First-principles data

- SrThOs2Ir2Si4 in P-4m2: Meep, on r2SCAN contrast for dense lines and spaces on the mask 95.9 %, two-pitch best-focus delta of the mask 5.9 nm
- cubic SiB4As3 in No. 215: Meep, on r2SCAN contrast for dense lines and spaces on the mask 92.4 %, two-pitch best-focus delta of the mask 5.9 nm
- hexagonal ReRuB2 in No. 187: Meep, on r2SCAN contrast for dense lines and spaces on the mask 97.9 %, two-pitch best-focus delta of the mask 5.5 nm
- monoclinic Ir3Ge2Te in No. 14: Meep, on r2SCAN contrast for dense lines and spaces on the mask 95.8 %, two-pitch best-focus delta of the mask 5.4 nm
- cubic HfAuSn in No. 216: Meep, on r2SCAN contrast for dense lines and spaces on the mask 93.0 %, two-pitch best-focus delta of the mask 12.4 nm
- B19 WIr: Meep, on r2SCAN contrast for dense lines and spaces on the mask 91.0 %, two-pitch best-focus delta of the mask 9.4 nm
- tetragonal HfTa4As5 in No. 80: Meep, on r2SCAN contrast for dense lines and spaces on the mask 94.3 %, two-pitch best-focus delta of the mask 5.1 nm
- orthorhombic TaWB2 in No. 26: Meep, on r2SCAN contrast for dense lines and spaces on the mask 96.2 %, two-pitch best-focus delta of the mask 5.6 nm